DFT results

Formula & Space group & Case & Method & Result & experimental value \\
\hline
coesite (SiO$_{2}$) & - & point defect Cu$_{\mathrm{i}}$ & r2SCAN, against HSE06's band edges & donor transition level below the conduction band minimum 1.77 eV; acceptor level above the VBM 5.94 eV; deepest defect level measured from the nearest band edge 1.77 eV & - \\
Ta$_{2}$Fe$_{3}$AlSb(100) & #62 & no spin & r2SCAN & work function φ 4.19 eV & - \\
rock salt TaC & - & - & LDA & density ρ 14.91 g/cm³; formation energy ΔE$_{cp}$ relative to the most competing phases -24 meV per atom; total DOS at the Fermi energy 0.31 per eV per atom & density = 14.4 g/cm³ (cubic, theoretical) \\
LiAgZn4Al2O8 & No. 7 & - & HSE06 & calculated band-gap energy (incl. SOC) 2.94 eV & - \\
Cu$_{2}$SiO$_{4}$ & #141 & - & r2SCAN+U & E$_{f}$ -1.75 eV per atom & - \\
Ba2Y(CO3)2F3 & Pbcn & - & r2SCAN & elongation of the equilibrium crystal shape 1.2; equilibrium morphology flatness 1; fraction of the Wulff shape covered by the predominant {hkl} family 35 %; mean surface energy of the equilibrium morphology 0.60 J m⁻²; E$_{form}$ (5 nm NP) -2.981 eV per atom; equilibrium morphology sphericity 0.93 & - \\
LiZr2Bi3 & P-4m2 & - & r2SCAN+rVV10 & density ρ 9.24 g/cm³; formation energy ΔE$_{cp}$ relative to the most competing phases 112 meV per atom; E$_{coh}$ per atom 3.92 eV per atom; total DOS at the Fermi energy 0.49 per eV per atom & - \\
KSiF$_{5}$ & #160 & - & r2SCAN & density ρ 2.09 g/cm³; formation energy ΔE$_{cp}$ relative to the most competing phases 29 meV per atom; E$_{coh}$ per atom 4.79 eV per atom & - \\
NaNbS$_{6}$ & #9 & - & the study of doping limits (r2SCAN+rVV10, against HSE06's band edges) & depth of the n-type pinning level below the bottom of the conduction band 0.76 eV & - \\
LiTi16Ta5C14O9 & P1 & - & r2SCAN & elongation of the equilibrium crystal shape 1; equilibrium morphology flatness 1.63; fraction of the Wulff shape covered by the predominant {hkl} family 26 %; mean surface energy of the equilibrium morphology 1.45 J m⁻²; E$_{form}$ (5 nm NP) -1.549 eV per atom; equilibrium morphology sphericity 0.81 & - \\
PdInSn(201) & #131 & - & r2SCAN & surface energy σ 0.81 J m⁻² & - \\
Ba$_{2}$TeCl$_{2}$ & #139 & - & r2SCAN+rVV10 & density ρ 4.60 g/cm³; formation energy ΔE$_{cp}$ relative to the most competing phases 133 meV per atom; E$_{coh}$ per atom 4.45 eV per atom & - \\
Cu3Cd2Ge & P4132 & - & r2SCAN & G-modulus 39 GPa; E 104 GPa & - \\
BaHfGe$_{3}$O$_{9}$ & #188 & point defect H$_{\mathrm{i}}$ & r2SCAN, against HSE06's band edges & donor transition level below the conduction band minimum 1.47 eV; acceptor level above the VBM 4.08 eV; deepest defect level measured from the nearest band edge 1.47 eV; H⁺ interstitial formation energy at the top of the valence band (chemical potential from H$_{2}$ gas) -2.41 eV & - \\
HgBe$_{3}$I$_{6}$(11$\bar{2}$0) & #148 & - & r2SCAN+rVV10 & ionisation energy 5.80 eV & - \\
Ba$_{4}$In$_{7}$AlTe$_{16}$ & #6 & - & r2SCAN+rVV10 & E$_{f}$ -0.97 eV per atom & - \\
Y$_{3}$Zr$_{7}$Pt$_{7}$Au$_{3}$Pb$_{7}$Sn$_{3}$ & #160 & - & r2SCAN+rVV10 & B$_{0}$ 119 GPa & - \\
CrZr$_{31}$O$_{15}$N$_{33}$ & #1 & point defect Va$_{\mathrm{N}}^{0}$, N-rich & r2SCAN & E$_{f}$ 0.64 eV & - \\
YHf$_{2}$B$_{6}$(30$\bar{3}$2) & #191 & - & r2SCAN & work function φ 3.53 eV & - \\
In$_{3}$BO$_{3}$ & #176 & - & r2SCAN & E$_{f}$ -1.49 eV per atom & - \\
MgMo$_{2}$O$_{7}$ & #14 & - & r2SCAN & calculated direct band gap 4.05 eV & - \\
NaZr$_{6}$Ni$_{3}$As$_{7}$ & #187 & - & r2SCAN & magnetic moment per atom 0.00 μ_B/atom & - \\
Ni(NO$_{3}$)$_{2}$(10$\bar{1}$1) & #148 & - & r2SCAN+U+rVV10 & surface energy σ 0.51 J m⁻² & - \\
Ta$_{2}$NbO$_{4}$(PO$_{4}$)$_{2}$F & #14 & - & r2SCAN+rVV10 & G-modulus 61 GPa; E 142 GPa & - \\